* Ga₃Hf₃Ti₂ (space group P6₃/mcm, #193): DFT (r2SCAN) 5d-projected local density of states at the Fermi level per eV per hafnium atom 0.70, 3d-projected local density of states at the Fermi level per eV per titanium atom 0.87, 4s-projected local density of states at the Fermi level per eV per gallium atom 0.004, 4p-projected local density of states at the Fermi level per eV per gallium atom 0.12
* BaCsO₃Rh (space group C2/m, #12): DFT (r2SCAN) E above hull 23 meV per atom, energy of cohesion 4.51 eV atom⁻¹, ρ 5.91 g/cm^3
* BiF₅Mg (space group P2₁/c, #14): hybrid DFT (HSE06) calculated band-gap energy 6.4 eV
* LaSe₃Y (space group Pnma, #62): r2SCAN+rVV10 Pugh's ductility index (B/G) 2.10, longitudinal sound velocity 4.44 km/s, speed of sound (transverse waves) 2.39 km/s, average sound velocity 2.67 km/s, Debye temperature 268 K, glass limit of κ_lat 0.58 W m-1 K-1
* Y3IrIn5 (space group P-62m), 193Ir Mössbauer spectrum: DFT (r2SCAN) Ir isomer shift relative to Ir metal 0.21 mm/s
* Nb4InC2P (space group P-6m2): DFT (r2SCAN) cell volume per atom 15 A^3/atom
* Cl₂Hg₃O₂ (space group P2₁/c, #14): DFT (r2SCAN) Hg 5d PDOS per atom integrated over occupied states 9.9, centroid of the occupied Hg 5d PDOS (E_VBM = 0) -5.16 eV, O 2p PDOS per atom integrated over occupied states 5.1, centroid of the occupied O 2p PDOS (E_VBM = 0) -2.75 eV, Cl 3p PDOS per atom integrated over occupied states 5.7, centroid of the occupied Cl 3p PDOS (E_VBM = 0) -1.90 eV
* CrN₂Ti (space group R-3m, #166): DFT (r2SCAN) mean imaginary dielectric constant ε₂ due to interband transitions at wavelengths of 800 to 2500 nm 13
* CrV₂W (space group P4/mmm, #123): DFT (r2SCAN) average atomic basin volume of vanadium from Bader analysis 10.9 Å3, average atomic basin volume of tungsten from Bader analysis 18.9 Å3, average atomic basin volume of chromium from Bader analysis 13.9 Å3
* Al₆Ir₅Mn (space group Cmmm, #65): DFT (r2SCAN) Mn 3d PDOS per atom integrated over occupied states 6.1, occupied Mn 3d band centre relative to EF -1.79 eV, Ir 5d PDOS per atom integrated over occupied states 8.2, occupied Ir 5d band centre relative to EF -3.86 eV, Al 3p PDOS per atom integrated over occupied states 2.2, occupied Al 3p band centre relative to EF -5.16 eV
* PaPmSe₄ (space group C2/m, #12): r2SCAN+rVV10 avg. Bader charge (Pm) 1.87 e, avg. Bader charge (Pa) 2.17 e, avg. Bader charge (Se) -1.01 e
* CsLiS₂Zn (space group I-4m2, #119): hybrid DFT (HSE06) calculated min. direct gap 3.75 eV, calculated band gap including spin-orbit coupling 3.72 eV